Within r²SCAN, Cs$_2$SiTe$_3$ [C2/m] is found to have a bulk modulus of 10 GPa. Within r²SCAN+rVV10, ordered Mg$_{0.75}$Cd$_{0.25}$In$_2$S$_4$ [P2/m] is found to have a bulk modulus of 77 GPa. ordered Hf$_{0.75}$Zr$_{0.25}$N [Pm-3m] was studied in r²SCAN, where its bulk modulus equals 278 GPa. rhombohedral Al$_4$C$_3$ was studied in r²SCAN, where its bulk modulus equals 171 GPa. Measurements on it find a bulk modulus of 233 GPa. Nb$_2$TaBa$_2$TlO$_{10}$ [Cmcm] was studied in r²SCAN, where its bulk modulus equals 93 GPa. Within r²SCAN, Rh5AgSn2 [C2/m] is found to have a bulk modulus of 196 GPa. Within r²SCAN, Ru$_2$BaSb$_2$ [I4/mmm] is found to have a bulk modulus of 63 GPa. BeZn$_2$S$_3$ [Cc] was studied in r²SCAN+rVV10, where its bulk modulus equals 86 GPa. Within r²SCAN+rVV10, HfZnY$_2$Rb$_4$O$_8$ [Cmce] is found to have a bulk modulus of 91 GPa. Mo$_4$GaLi$_2$Rb$_3$O$_{16}$ [I-42d] was studied in r²SCAN+U, where its bulk modulus equals 27 GPa. USmN$_2$ [R-3m] was studied in r²SCAN, where its bulk modulus equals 168 GPa. BiMgCs [P6$_3$/mmc] was studied in r²SCAN+rVV10, where its bulk modulus equals 20 GPa. Within r²SCAN, Al$_3$CuTaHf [R3m] is found to have a bulk modulus of 154 GPa. Within r²SCAN, AlPtLu [Pnma] is found to have a bulk modulus of 130 GPa. Within r²SCAN+rVV10, MgRh2Si [Fm-3m] is found to have a bulk modulus of 206 GPa. Within r²SCAN, Fe2Sb [P4/nmm] is found to have a bulk modulus of 93 GPa. Within r²SCAN, Ca$_2$As$_2$O$_7$ [C2/c] is found to have a bulk modulus of 82 GPa. Within r²SCAN, Zr3O3N2 [C2] is found to have a bulk modulus of 165 GPa. CdAg$_3$K$_2$ [P6$_3$/mmc] was studied in r²SCAN+rVV10, where its bulk modulus equals 37 GPa. Within r²SCAN, Co$_2$Y$_2$O$_7$ [Fd-3m] is found to have a bulk modulus of 210 GPa. Within r²SCAN, Ir$_4$Sc$_4$Ba [P4/nmm] is found to have a bulk modulus of 52 GPa. Y$_{12}$Si$_{24}$N$_{43}$ [Cmm2] was studied in r²SCAN, where its bulk modulus equals 139 GPa. Hf$_{11}$PdO$_{24}$ [P1] was studied in r²SCAN, where its bulk modulus equals 224 GPa. Within r²SCAN+rVV10, CsLi2Zn10Al3 [P-62m] is found to have a bulk modulus of 48 GPa. Si$_9$Se$_2$ [P-4m2] was studied in r²SCAN+rVV10, where its bulk modulus equals 49 GPa. Within r²SCAN, Bi$_2$LaKO$_5$ [Pnma] is found to have a bulk modulus of 51 GPa. La2O2Te [I4/mmm] was studied in r²SCAN+rVV10, where its bulk modulus equals 75 GPa. Within r²SCAN, C14 Mg$_2$Tb is found to have a bulk modulus of 44 GPa. Ba3SiO5 [I4/mcm] was studied in r²SCAN+rVV10, where its bulk modulus equals 88 GPa. VCuO$_4$ [C2/c] was studied in r²SCAN+U, where its bulk modulus equals 14 GPa. ordered Hg$_{0.25}$Cd$_{0.75}$O [Cmmm] was studied in r²SCAN, where its bulk modulus equals 118 GPa. Mg27Te17Se6S4 [F-43m] was studied in r²SCAN+rVV10, where its bulk modulus equals 43 GPa.